Calculated properties

a-InGaZnO4 at a low density of 4.75 g/cm³, O atom (neighbours Zn at 1.92 Å (which has 4 O), In at 2.04 Å (4 O), In at 2.11 Å (5 O); 3.0 Å from the defect) at an O vacancy (charge 0; the missing O was bonded to 2 In and 1 Ga; nearest metals Ga at 1.6 Å, In at 1.8 Å, In at 2.4 Å, Ga at 3.4 Å and In at 3.6 Å) by r2SCAN (remark: such values missed their lab check; a learned potential made the glass) → quadrupole coupling C_Q of ¹⁷O 4.99 MHz, field-gradient asymmetry η 0.53
Si–H bond oxidation in SiF3-H by aqueous H2O2, stepwise oxidation mechanism, 3 additional explicit waters, etchant concentration 1 mol/L by ωB97M-V/C-PCM//B3LYP-D4 (remark: this method missed its lab check; no saddle was found, so a constrained structure stands in for it; in ωB97M-V/SMD it lies below a neighboring minimum, so is no barrier from that side) → Gibbs energy of the first transition state relative to the separated reactants (Si-O forms and H transfer, 25 °C) 24.1 kJ/mol
bare ruthenium(0001), (1-ethyl-1,4-cyclohexadiene)(ethylbenzene)ruthenium adsorbed on a full inhibitor layer of aniline (bound by aniline → C6H6N* + ½ H2; 1.9 per nm²), less one molecule per cell,, cell footprint 1.57 nm² by transition-state theory on rev-vdW-DF2//r2SCAN+rVV10 (remark: not checked against measurements; with estimated vibrations) → Arrhenius activation energy of molecular desorption (250 °C) 2.56 eV, log10 of the rate constant of molecular desorption in s⁻¹ (150 °C) -13.3, log10 of the rate constant of molecular desorption in s⁻¹ (250 °C) -7.5, log10 of the rate constant of molecular desorption in s⁻¹ (350 °C) -3.5
amorphous SiO2 surface bearing 4.1 OH groups per nm², reaction Mo(cht)(CO)3 → Mo(cht)(CO)2* + CO (Mo(cht)(CO)3 = tricarbonyl(cycloheptatriene)molybdenum) at a full inhibitor layer of trimethoxy(propyl)silane (bound by Si(nPr)(OMe)3 + H* → SiC5H13O2* + CH4O; 2.8 per nm²), less one molecule per cell,, cell footprint 1.45 nm² by HSE06-D3(BJ)//r2SCAN+rVV10 (remark: not checked against measurements; one patch of a glass that a learned potential made; the slab has a lower form) → reaction energy (from the separated reactants to the adsorbed products) 0.40 eV, reaction energy (from the separated reactants to the separated products) 0.71 eV
an isolated pair of neutral Br and Pb atoms, lowest electronic state found by scalar-relativistic r2SCAN → highest occupied orbital energy (2.4 Å apart) -3.95 eV
zircon-type hafnium(IV) silicate, O monovacancy (V_O), energetically preferred configuration in each charge state by r2SCAN (remark: not checked against measurements) → relaxation volume (charge +2, Fermi level at the valence band top) 1.9 Å³, relaxation volume (charge +2, Fermi level at the conduction band bottom) 9.8 Å³, slope of the formation energy with tensile biaxial strain in the (001) plane (charge +2, Fermi level at the valence band top) -45 meV/%, slope of the formation energy with tensile strain under uniaxial stress along [100] (charge +2, Fermi level at the valence band top, minimum over orientations) -105 meV/%, slope of the formation energy with tensile strain under uniaxial stress along [100] (charge +2, Fermi level at the valence band top, maximum over orientations) 62 meV/%
BPSG dielectric containing three boron and two phosphorus atoms per 14 silicon atoms (represented by Si28B6P4O75), one triplet O2 molecule, energetically preferred site in one glass model, centered 3.01 Å from the nearest atom of the unperturbed network, closest approach O–O at 3.05 Å by PBE0-D3(BJ) on r2SCAN+rVV10 geometries (remark: not checked against measurements; the glass is a bond-switching model; the search can miss sites where the gas takes an electron or reacts) → solution energy (from the free gas, negative if bound) -0.20 eV
H⁺ fragment ion production via e⁻ + SiHI2 → SiI2 + H⁺ + 2e⁻ in the gas phase by PBE0-D3(BJ)//ωB97X-D3(BJ) (remark: not checked against measurements) → thermochemical threshold energy at 0 K 15.79 eV
non-crystalline In-Zn oxide of metal composition In:Zn = 1:2, Zn atom (bonded to 4 O at 1.90 to 2.08 Å), sample 2, generated by quenching, no defect introduced by HSE06 on r2SCAN geometries (remark: such values missed their lab check; a learned potential made the glass) → quadrupole coupling C_Q of ⁶⁷Zn 24.1 MHz
baddeleyite-type hafnium(IV) oxide, vanadium at the Hf position, total magnetization (μB): 0 for q = +1, 1 for q = 0 by HISS + one-dimensional multiphonon theory with HSE06 coupling (remark: the host also self-traps holes; depends on where the coupling is taken; such values missed their lab check badly, and real capture can be far faster) → direct multiphonon capture cross-section at 300 K (hole capture at charge 0) 1e-15 cm²
(0001) surface of β-Si3N4 covered by 6.0 NH2 and 6.0 NH per nm², reaction N-SiH2(NEt2)* + H → N-SiH2* + HNEt2 (ligand's removal by a hydrogen atom; following N-H* + SiH2(NEt2)2 → N-SiH2(NEt2)* + HNEt2; the grafted Si is bonded to one NH of the surface), cell cross-section 1.50 nm² parallel to the surface by r2SCAN+rVV10 (remark: the saddle covers only part of the step) → H-N distance at the transition state (a bond that the reaction forms) 1.29 Å, Si-N distance at the transition state (a bond that the reaction breaks) 1.81 Å, lower bound on the transition state's imaginary frequency 1219 cm-1
the reaction CH3NH* → CH3N* + H* on Si-terminated CoSi2(111) by rev-vdW-DF2 → N-H distance in the transition state (breaking bond) 1.60 Å, magnitude of the transition state's imaginary frequency (rigid slab) 954 cm-1, net Bader charge on the adsorbate in the transition state -1.18 e, zero-point correction to the forward barrier -0.22 eV